Calculated properties

Calculations on ordered ZnS$_{0.5}$Te$_{0.5}$ (P3m1) with DFT (r2SCAN) yield a m$_{e}$* of 0.18 m_0.
With r2SCAN+rVV10, we obtain for MgPb$_{2}$S$_{2}$Se (I4/mmm) a m$_{e}$* of 0.27 m_0.
With DFT (LDA), we obtain for NaMgAs (P4/nmm) (+2% biaxial strain in the (001) plane) a m$_{e}$* of 0.11 m_0.
With DFT (PBEsol), we obtain for CMgN$_{2}$ (R-3m) (+2.4% biaxial strain in the (0001) plane, other dimensions held) a m$_{e}$* of 0.94 m_0.